Calculated properties

ωB97M-V without VV10//ωB97X-D3(BJ) gives gaseous SbH2(SH) (name: dihydrido(sulfanyl)antimony) (remark: not checked against measurements) an average static electronic dipole polarizability of 10.0 Å^3.